First-principles data

chalcopyrite silver indium selenide, external pressure of 1.5 GPa; PBEsol; a: 6.012 Å; unit-cell parameter c: 11.76 Å; crystal density: 5.948 g/cm^3; mean nearest-neighbour distance: 2.583 Å; d_min(Ag–first shell): 2.581 Å; largest Ag–ligand distance in the first coordination shell: 2.581 Å [lab value: AgInSe2 (chalcopyrite, I-42d) at ambient pressure: a = 6.109 Å, density = 5.8 g/cm³]
rhombohedral ordered Mg0.5Cd0.5S (R-3m); PBE; a: 3.797 Å; unit-cell parameter c: 18.61 Å; crystal density: 4.306 g/cm^3; mean nearest-neighbour distance: 2.662 Å; d_min(Cd–first shell): 2.736 Å; largest Cd–ligand distance in the first coordination shell: 2.736 Å
monoclinic NbWV2O8 (P2/m), uniaxial strain ∥ [100]: -1.5%; PBE; a: 4.677 Å; b lattice parameter: 2.942 Å; unit-cell parameter c: 9.577 Å; crystal density: 6.385 g/cm^3; mean nearest-neighbour distance: 1.969 Å; d_min(O–first shell): 1.930 Å
trigonal ZrTe2 (zirconium ditelluride) (P-3m1); PBE+D3(BJ); a: 3.864 Å; unit-cell parameter c: 6.512 Å; crystal density: 6.832 g/cm^3; mean nearest-neighbour distance: 2.881 Å; d_min(Te–first shell): 2.881 Å; largest Te–ligand distance in the first coordination shell: 2.881 Å [lab value: a = 3.94 Å (CdI2 type), density = 6.38 g/cm³]
cubic Lu6AuCd (Pm-3); PBE; a: 5.914 Å; crystal density: 10.91 g/cm^3; mean nearest-neighbour distance: 3.028 Å; d_min(Lu–first shell): 2.935 Å; largest Lu–ligand distance in the first coordination shell: 3.621 Å
trigonal Cd5HgS6 (P-3m1); PBEsol; a: 3.829 Å; unit-cell parameter c: 18.78 Å; crystal density: 6.649 g/cm^3; mean nearest-neighbour distance: 2.704 Å
orthorhombic ordered GeS0.4Se0.6 (Immm), external pressure of 2 GPa; PBEsol; a: 3.829 Å; b lattice parameter: 5.424 Å; unit-cell parameter c: 19.15 Å; crystal density: 5.546 g/cm^3; mean nearest-neighbour distance: 2.686 Å; d_min(S–first shell): 2.653 Å
monoclinic In7P4As3 (Cm), under biaxial strain of -1.2% in the (001) plane; PBEsol; a: 18.12 Å; b lattice parameter: 4.165 Å; unit-cell parameter c: 10.36 Å; crystal density: 5.255 g/cm^3; mean nearest-neighbour distance: 2.548 Å; d_min(P–first shell): 2.531 Å